Computed values

Crystal & Space group & System & Functional & Remark & Result \\
\hline
gaseous RhCp(N2) & - & name: (cyclopentadienyl)(dinitrogen)rhodium & G0W0@ωB97X-D3(BJ)//ωB97X-D3(BJ) & not checked against measurements; a ground state's spin is unsure & binding energy of occupied level 1 (counted from the highest, with levels of like energy grouped) 6.7 eV; binding energy of occupied level 2 (counted from the highest, with levels of like energy grouped) 7.0 eV; binding energy of occupied level 3 (counted from the highest, with levels of like energy grouped) 7.7 eV; binding energy of occupied level 4 (counted from the highest, with levels of like energy grouped) 8.3 eV; binding energy of occupied level 5 (counted from the highest, with levels of like energy grouped) 8.6 eV; binding energy of occupied level 6 (counted from the highest, with levels of like energy grouped) 8.9 eV \\
carbon at the coincidence-lattice interface of iridium (111) with the oxygen-terminated (0001) face of α-quartz SiO$_2$ & - & one solute atom per 0.83 nm², matched at 13:4 surface cells, rotated by 13.9°, SiO2 strained by -0.4% and -0.4% & DFT (PBEsol) & the same calculation in r2SCAN missed its lab check; an idealized interface, with no sites tried inside the SiO2; the partner has distorted; may depend strongly on the coverage; the fracture surfaces are metastable; the bare oxygen-rich face may have a lower form & Rice-Wang change in the work of separation per solute atom (negative if embrittling) (solute on the Ir fracture surface) 0.22 eV \\
zinc-blende gallium arsenide & - & O$_\text{As}$, charge +1, C3v symmetry, local vibrational mode: the 2nd highest of 2 & PBEsol at r2SCAN's lattice & may lie within the host's longitudinal optical band & harmonic wavenumber (64-site cell, one k-point) 276 cm-1 \\
amorphous mixed oxide of indium, gallium and zinc in the atomic proportions 1:2:1 & - & O atom (bonded to 1 In, 1 Ga and 1 Zn; 3.90 Å from the defect) at interstitial H (charge +1; as a hydroxyl; nearest metals Ga at 2.4 Å, Ga at 2.5 Å, In at 2.6 Å, Ga at 2.7 Å and In at 3.0 Å) & r2SCAN meta-GGA & such values missed their lab check; a learned potential made the glass & quadrupole coupling C_Q of ¹⁷O 4.87 MHz; field-gradient asymmetry η 0.20 \\
ZrN (zirconium nitride) & Fm$\bar{3}$m & in compression along [110], other stresses relaxed & r2SCAN meta-GGA & - & transverse strain (perpendicular to the load and to [001], at 12% compressive strain) 5.9 %; transverse strain (perpendicular to the load and to [001], at 14% compressive strain) 7.1 %; transverse strain (perpendicular to the load and to [001], at 16% compressive strain) 8.6 %; transverse strain (perpendicular to the load and to [001], at 18% compressive strain) 10.5 %; transverse strain (perpendicular to the load and to [001], at 20% compressive strain) 12.2 % \\
clean (0001) surface of ruthenium & - & band of the twist of CH2 bonded to N and Ru (mixed with the rock of CH2 bonded to N and Ru; rock of CH3 bonded to N; one mode per cell) at the reacting site after the step NMe2* → MeN=CH2* + H* (earlier: NMe2 is adsorbed alone), 1.0 nm² cell & r2SCAN+rVV10 & not checked against measurements; the product may have lower forms & infrared intensity (per cell, field normal to the surface) 0.0 km/mol \\
amorphous SiO$_2$ bearing OH, reconstructed and then loaded with 4.1 HCl per square nanometre & - & recoil ejection of SiCl2 from the surface, kick along the outward normal to the group SiCl2 as a whole, which has 2 Si-O bonds to the surface and whose Si lies 2.29 Å below the highest atom, 1.45 nm² cell at 0 K, one trajectory after a recoil of 24.4 eV & r2SCAN molecular dynamics & a learned potential made the glass & gain in potential energy (at 76.45 fs) 16.04 eV; gain in potential energy (at 91.45 fs) 15.69 eV; gain in potential energy (at 107.95 fs) 15.39 eV \\
the gas-phase protolysis WBr3F2 + HF → WBr2F3 + HBr & - & - & transition-state theory with Eckart tunneling on CCSD(T)//ωB97X-D3(BJ) & the same calculation in ωB97M-V missed its lab check on rates; overstated, as the saddle lies below the reactants; strong spin-orbit coupling is left out; its basis overbinds saddles with such heavy atoms, so the barrier is probably too low & log10 of the rate constant in cm³ molecule⁻¹ s⁻¹ (100 °C, high-pressure limit) -12.2; log10 of the rate constant in cm³ molecule⁻¹ s⁻¹ (200 °C, high-pressure limit) -12.4; log10 of the rate constant in cm³ molecule⁻¹ s⁻¹ (300 °C, high-pressure limit) -12.5; log10 of the rate constant in cm³ molecule⁻¹ s⁻¹ (400 °C, high-pressure limit) -12.6 \\
an O vacancy holding two H in amorphous Ga-Zn oxide (Ga:Zn = 5:1) & - & mean over sites & DD-PBE0 + transition-state theory with r2SCAN prefactors & a learned potential made the glass; not checked against measurements & log10 of the lowest-barrier hop's rate per second (charge 0, from two H on metals to H2, at 100 °C) -6.1; log10 of the lowest-barrier hop's rate per second (charge 0, from two H on metals to H2, at 250 °C) -0.6; log10 of the lowest-barrier hop's rate per second (charge 0, from two H on metals to H2, at 400 °C) 2.5 \\
S substituting for Cu at the Σ5 (310)[001] symmetric tilt grain boundary in θ-CuAl2 & - & 1.1 solute atoms per nm² & RPBE & not checked against measurements; may include another fault beside the boundary & segregation energy from the same sort of site in bulk CuAl2 (negative if bound) (most stable site) -0.66 eV \\
In$_2$O$_3$ with an amorphous structure & - & In atom (with a share of the trapped electrons; neighbours O at 2.14, 2.22, 2.22 and 2.29 Å; nearest metal In at 3.04 Å; 1.91 Å from the defect) at an O vacancy (charge 0; the missing O was bonded to 4 In; nearest metals In at 1.9 Å, In at 2.0 Å, In at 2.4 Å, In at 2.5 Å and In at 3.6 Å) & HSE06 on r2SCAN geometries & such values missed their lab check, which had only other elements; a learned potential made the glass; it may ionize in a larger cell & quadrupole coupling C_Q of ¹¹⁵In -274 MHz; field-gradient asymmetry η 0.61 \\
zircon-type hafnium silicate & - & (Al$_\text{Si}$ + P$_\text{Si}$) complex, charge -1, spin 1/2, about C1 symmetry, nucleus: Hf with 8 O at 2.10 to 2.27 Å, 3.49 Å from the atom with the most spin & HSE06 hybrid DFT & this charge is never the stable one; the isotropic part lacks core polarization & isotropic ¹⁷⁷Hf hyperfine coupling a -6.79 MHz; axial ¹⁷⁷Hf hyperfine coupling b (A∥ = a + 2b) 0.34 MHz \\
clean (0001) surface of cobalt & - & Cl atom (bonded to Ti, and to Co of the surface; one of 2 alike) of intact adsorbed TiCl4, coverage 1.19 per nm² & r2SCAN on r2SCAN+rVV10 geometries & - & Bader charge of Cl (ground state) -0.61 e; Bader charge of Cl (with the core hole, counting its charge) -0.04 e; adsorbate's gain of Bader electrons with the core hole (which overstates the charge transfer) 0.64 \\
polar Pca2_1 Hf$_{0.5}$Zr$_{0.5}$O$_2$(001) slab between two RuAl(110) electrodes held at the same potential & - & 8 cation planes thick, ordered alloy, CsCl-type RuAl strained to fit the film, abrupt single-domain model, polarization counted from cubic fluorite, with 1/2 O added for each outermost cation at its top interface, at the bottom electrode & RPBE on r2SCAN+rVV10 geometries & the same calculation in r2SCAN+rVV10 missed its lab check; includes any change in the interface's bonding & change in the electron barrier on polarization switching (pointing away from the electrode minus toward it) -0.09 eV \\
monoclinic gallium oxide & - & (Be$_\text{Ga}$ + F$_\text{O}$) complex, in its lowest form at each charge & r2SCAN meta-GGA & one charge would lose its carrier to a band; not checked against measurements & transition level above valence band (+1/0) -0.19 eV; pressure coefficient of the transition level's height above the valence band (+1/0) -3 meV/GPa; pressure coefficient of the transition level's depth below the conduction band (+1/0) 48 meV/GPa \\
amorphous mixed oxide of indium, gallium and zinc in the atomic proportions 2:1:2 & - & O atom (neighbours Ga at 1.90 Å (which has 4 O), Zn at 2.02 Å (4 O), In at 2.13 Å (5 O), In at 2.32 Å (5 O); 1.67 Å from the defect) at an O vacancy (charge +2; the missing O was bonded to 2 In, 1 Ga and 1 Zn; nearest metals Ga at 1.6 Å, Zn at 2.1 Å, In at 2.6 Å, In at 2.8 Å and Zn at 3.4 Å) & LAK with a full core hole on r2SCAN geometries & such values missed their lab check; a learned potential made the glass & shift of the onset of the O K-edge absorption (relative to the same atom without the defect) 0.08 eV; shift of the centroid of the O K-edge absorption (relative to the same atom without the defect) -0.08 eV \\
Ni(PF$_3$)$_4$* → Ni(PF$_3$)$_3$* + PF$_3$* step on a mixed Ni/Si-terminated NiSi(111) slab carrying 3.9 co-adsorbed CH$_3$ per nm² & - & 1.54 nm² cell & r2SCAN+rVV10//rev-vdW-DF2 & the same calculation in rev-vdW-DF2 missed its lab check on clean surfaces' barriers; the barrier may be too high, as the path starts above the reactants' lowest state; the clean surface was searched harder than the layer & energy of the transition state less that on the clean surface, both relative to the gas 0.52 eV \\
F⁻-induced Si–O bond scission in the SiO$_2$ model cluster Si(OH)$_2$F-OSiH$_3$ in water & - & 2 further explicit waters, etchant at 1 mol/L, associative path & LC-ωPBE-D3(BJ)/SMD//B3LYP-D4 & this method missed its lab check & Gibbs energy of the reactant complex relative to the separated reactants (25 °C) -0.1 kJ/mol; Gibbs energy of the first transition state relative to the separated reactants (Si-F forms, 25 °C) 11.9 kJ/mol; Gibbs energy of the intermediate relative to the separated reactants (adduct, 25 °C) -6.6 kJ/mol; Gibbs energy of the second transition state relative to the separated reactants (Si-O breaks, 25 °C) 50.1 kJ/mol; Gibbs energy of the product complex relative to the separated reactants (25 °C) 4.4 kJ/mol \\
clean NiAl(110) & - & ordered monolayer of the alcohol C8H18O (R-OH → RO* + ½ H2, R = octyl), 3.46 molecules per nm², 2 per cell & rev-vdW-DF2 & this kind of calculation missed its lab check; such changes were mostly too negative & change in work function on coating -1.77 eV \\
wurtzite gallium nitride & - & (Ca$_\text{Ga}$ + S$_\text{N}$) complex, charge 0, atom: S with 3 Ga at 2.23 Å and 1 Ca at 2.53 Å, part of the defect & PBEsol ΔSCF on r2SCAN geometries & such values missed their lab check, which had only other elements & core-level S 2p binding-energy shift (relative to S on N's site at charge +1) -0.75 eV \\
amorphous mixed oxide of indium, gallium and zinc in the atomic proportions 3:2:1 & - & O atom (bonded to 1 In, 1 Ga and 2 Zn at 1.87 to 2.16 Å), defect-free, quenched sample 4 & r2SCAN with semicore states & such values missed their lab check; a learned potential made the glass & quadrupole coupling C_Q of ¹⁷O 2.61 MHz \\
the reaction CH3O* → CH3* + O* on Mo/Si-terminated tetragonal MoSi2(110) & - & - & harmonic transition-state theory on optB88-vdW//rev-vdW-DF2 & the same calculation in rev-vdW-DF2 missed its lab check on barriers & log10 of the forward rate constant in s⁻¹ (200 °C) 0.0; log10 of the forward rate constant in s⁻¹ (300 °C) 2.2; log10 of the forward rate constant in s⁻¹ (400 °C) 3.8; log10 of the backward rate constant in s⁻¹ (300 °C, per site at unit coverages) -4.1 \\
hexagonal 4H-SiC(11$\bar{2}$0), initially bare, with Br adsorbed at 1.9 per nm² & - & 1.07 nm² cell & r2SCAN+rVV10 & from a provisional projection & mean ICOHP of the intact back bonds to C before the modification (surface Si bonded to 1 Br of the added atoms) -8.46 eV; mean ICOHP of the intact back bonds to C after the modification (surface Si bonded to 1 Br of the added atoms) -7.21 eV \\
(100) face of bare copper & - & ordered monolayer of C6H6O (R-OH → RO* + ½ H2, R = phenyl), 5.26 molecules per nm², 2 per cell & optB88-vdW on rev-vdW-DF2 geometries & this kind of calculation missed its lab check; such changes were mostly too negative; noisy by about 0.05 eV & change in work function on coating -0.52 eV \\